{"formula": "(2×1)-O/W(110) with 1/2 ML of O at 3-fold sites", "case": "reaction HfCp(NMe2)3 → C11H22HfN3* + H* (by C-H scission, on the surface's metal atoms; HfCp(NMe2)3 = (cyclopentadienyl)tris(dimethylamido)hafnium), A = 1.13 nm² per cell", "xc": "r2SCAN+rVV10", "remark": "crowded by its periodic images", "transition-state Bader charge of the reacting W atom [e]": 0.51, "transition-state Bader charge of the reacting C atom [e]": 0.16, "transition-state Bader charge of the reacting H atom [e]": -0.19}